First-principles data

vdW-DF2 predicts that the neutral Y self-interstitial in CaYSeS in R3m (28-atom cell) has a density of states within about 0.4 eV of the Fermi level of 0.367 states/eV per atom.
OFR2 predicts that substitutional Ag on the Ru site in YRu$_2$Ga$_2$C in P4/mmm (1 in 8) has a density of states within about 0.4 eV of the Fermi level of 0.473 states/eV per atom.
GGA-PBEsol gives P substituting for S (3-fold site) in LaCr6S8 in R-3 (1 in 16) a density of states within about 0.4 eV of the Fermi level of 0.545 states/eV per atom.
r²SCAN+D3(BJ) predicts that a neutral vacancy on the Se sublattice in TiSnSe$_2$Te$_2$ in P2/m (24-atom cell) has a density of states within about 0.4 eV of the Fermi level of 0.372 states/eV per atom.
optPBE-vdW predicts that the neutral Cu self-interstitial in ZrCuGa in P$\bar{6}$m2 (36-atom cell) has a density of states within about 0.4 eV of the Fermi level of 0.475 states/eV per atom.
PBEsol+SOC predicts that substitutional Zn on the Fe site in Mo$_2$FeB$_2$ in P4/mbm (1 in 6) has a density of states within about 0.4 eV of the Fermi level of 0.562 states/eV per atom, a net spin moment of the cell of 8.596 μB, a largest spin moment on one atom of 1.656 μB and a largest orbital moment on one atom, in size of 0.051 μB.
WC predicts that Mo$_3$PtS$_4$Te$_4$ in R3m has a density of states within about 0.4 eV of the Fermi level of 0.365 states/eV per atom.
WC predicts that VMoTaO6 in P-421m has a density of states within about 0.4 eV of the Fermi level of 0.320 states/eV per atom.
DFT-LDA predicts that a neutral Ni-on-Ru antisite in RuNiCuAl3 in P3m1 (36-atom cell) has a density of states within about 0.4 eV of the Fermi level of 0.417 states/eV per atom.
HSE predicts that La$_2$Pt$_4$AgGa$_3$ in P$\bar{4}$m2 has a density of states within about 0.4 eV of the Fermi level of 0.399 states/eV per atom.
r²SCAN predicts that Co$_5$Te$_6$ in R$\bar{3}$ (remark: doubtful: a missing or small moment may come from starting with too little spin, or none) has a density of states within about 0.4 eV of the Fermi level of 0.705 states/eV per atom, a shear modulus (Hill average) of 52.66 GPa, a Young's modulus (Hill average) of 134.8 GPa, an elastic constant C11 of 188.4 GPa, an elastic constant C12 of 69.53 GPa and an elastic constant C13 of 69.29 GPa.
r²SCAN+rVV10 predicts that neutral interstitial O in CsRu$_2$As$_2$ in I4/mmm (25-atom cell) has a density of states within about 0.4 eV of the Fermi level of 0.651 states/eV per atom.
SCAN+rVV10 predicts that substitutional As on the Ni site in CuAu-type NiPt (25% As) has a density of states within about 0.4 eV of the Fermi level of 0.745 states/eV per atom, a spin polarisation near the Fermi level of -47.78 %, a net spin moment of the cell of 3.564 μB and a largest spin moment on one atom of 0.942 μB.
r²SCAN gives substitutional Au on the Ni site (3-fold site) in SrNi$_{12}$B$_6$ in R$\bar{3}$m (8.33% Au) a density of states within about 0.4 eV of the Fermi level of 0.468 states/eV per atom.
vdW-DF2 predicts that substitutional Pb on the Mg site in Ca$_2$MgPt$_4$Al$_3$ in P$\bar{4}$m2 (1 in 4) has a density of states within about 0.4 eV of the Fermi level of 0.496 states/eV per atom.
r²SCAN predicts that a neutral Si vacancy (site 2 of 3) in La2Pt3GaSi4 in P-4m2 (30-atom cell) has a density of states within about 0.4 eV of the Fermi level of 0.362 states/eV per atom.